Calculated properties

[G0W0@ωB97X-D3(BJ)//ωB97X-D3(BJ)] gaseous Ir(chd), name: (1,3-cyclohexadiene)iridium (remark: not checked against measurements): binding energy of occupied level 19, counted from the highest, with levels of like energy grouped = 19.9 eV, binding energy of occupied level 20, counted from the highest, with levels of like energy grouped = 23.4 eV, binding energy of occupied level 21, counted from the highest, with levels of like energy grouped = 24.0 eV, binding energy of occupied level 22, counted from the highest, with levels of like energy grouped = 26.5 eV